{"compound": "C12H17ClN4O", "space_group": "P-1", "method": "r2SCAN+rVV10", "NN H–N separation [Å]": 1.02, "NN C–H separation [Å]": 1.09, "NN C–O separation [Å]": 1.23, "NN C–N separation [Å]": 1.30, "first-neighbor distance r(C–C) [Å]": 1.41, "NN C–Cl separation [Å]": 1.75}
{"compound": "Er2MgGe2", "space_group": "P4/mbm", "method": "r²SCAN", "volume-normalized absorption cross section of a small nanosphere in water (400–700 nm) [μm²/μm³]": 11, "volume-normalized absorption cross section of a small nanosphere in water (700–1350 nm) [μm²/μm³]": 5.1}
{"compound": "ScZr2P", "space_group": "Cmcm", "method": "r²SCAN", "scandium 3d occupation number per atom": 1.8, "occupied Sc 3d band centre relative to EF [eV]": -1.36, "zirconium 4d occupation number per atom": 3.2, "occupied Zr 4d band centre relative to EF [eV]": -1.71, "phosphorus 3p occupation number per atom": 3.8, "occupied P 3p band centre relative to EF [eV]": -3.94}
{"compound": "Pt5ZnTe", "space_group": "P4/mmm", "method": "r²SCAN", "ε″ (interband, 3 eV)": 13, "ε″ (interband, 5 eV)": 5.8}
{"compound": "Ba3Sr3Au4", "space_group": "Amm2", "method": "r²SCAN", "barium 5d density of states at the Fermi energy per eV per barium atom": 0.85, "strontium 4d density of states at the Fermi energy per eV per strontium atom": 0.69, "gold 5d density of states at the Fermi energy per eV per gold atom": 0.037}
{"compound": "K2NaPaBr8", "space_group": "P2/m", "method": "r2SCAN+rVV10", "NN Na–Br separation [Å]": 2.70, "NN Pa–Br separation [Å]": 2.70, "NN K–Br separation [Å]": 3.09}
{"compound": "BaMg2PtIn", "space_group": "I4mm", "method": "r²SCAN", "cell volume per atom [Å3/atom]": 26}
{"compound": "YbReO3", "space_group": "Pnma", "method": "r²SCAN", "total magnetic moment per atom [μ_B/atom]": 0.0}
{"compound": "TmRu3B2", "space_group": "P6/mmm", "method": "r²SCAN", "density of states at the Fermi energy [per eV per atom]": 0.59}
{"compound": "YNi3Si2", "space_group": "P63/mmc", "method": "r²SCAN", "unscreened Drude plasma energy [eV]": 4.97, "lowest unscreened intraband plasma energy over electric-field directions [eV]": 2.67, "lowest volume plasmon energy Ep [eV]": 16.89, "−ε1/ε2 at 633 nm": 0.22, "αs (opaque sample) [%]": 40, "light transmittance τv of a 10 nm layer [%]": 38}
{"compound": "Fe5Si3", "space_group": "Im-3m", "method": "r²SCAN", "EFG tensor eigenvalue Vzz for Si [×10²¹ V/m²]": -1.77, "(Vxx − Vyy)/Vzz at the Si site": 0.00}
{"compound": "AlTaO4 (aluminum tantalate)", "space_group": "I41/a", "expt.": "AlTaO4 (alumotantite, Pbcn): density 7.47 g/cm³", "method": "r²SCAN", "E above hull [meV atom⁻¹]": 58, "crystal binding energy relative to isolated atoms [eV atom⁻¹]": 6.97, "volumetric mass density [g/cc]": 7.86, "energy of formation including the spin-orbit interaction [eV atom⁻¹]": -3.147}